Calculated properties

K3NaGe2Si2 (Pnma) by r2SCAN => magnetic moment 0.0 μB/atom
orthorhombic TmCs3Sb2 (Ibam) by HSE06 (remark: 4f levels left out) => calculated least direct gap 1.27 eV, calculated band gap with spin-orbit coupling 1.24 eV
monoclinic NiMgCuO3 (Cm) by r2SCAN+U => magnetic moment 0.2 μB/atom
tetragonal Ge3As2Se3 (P4/mmm) by r2SCAN+rVV10 => magnetic moment 0.0 μB/atom
NaCdOF (P4/mmm) by r2SCAN => formation energy -2.0 eV/atom
trigonal CsBPO4F (P3) by HSEsol => volume 14 Å³/atom
CaIrAl2 (Cmcm) by derived from r2SCAN and from the RPA on formation and cohesion (on r2SCAN's orbitals) => disagreement between the RPA's formation energy and the functional's 0.08 eV per atom
monoclinic Ti2SeS2 (C2/c) by HSE06+D3 => largest atomic moment 0.79 μB, magnetisation 0.06 T
CuFeRh2O5 (P63/mmc) by r2SCAN+U => bulk modulus 201 GPa
monoclinic GaScSiO5 (C2/m), NM calculation by r2SCAN => density 3.55 g/cm³, cohesive energy 6.17 eV/atom
monoclinic CoTa3B4 (C2/m) by r2SCAN => volume 10 Å³/atom
tetragonal GaFe2Sm5 (I4/mcm) by r2SCAN => volume 26 Å³/atom
orthorhombic Mn6Ta3Ti3Ge5Si (Amm2) by r2SCAN => bulk modulus 144 GPa
hexagonal ScAs3Se6 (P-6) by r2SCAN+rVV10 => density 4.15 g/cm³, energy above competing phases 86 meV/atom, cohesive energy 3.47 eV/atom
corundum-type Ta2Mg4O9 (P-3c1) by r2SCAN => bulk modulus 163 GPa
PBr5 (F-43m) by diffusion Monte Carlo on cohesion (with LDA's fixed nodes, against r2SCAN) => correction by diffusion Monte Carlo to the cohesive energy -0.08 eV per atom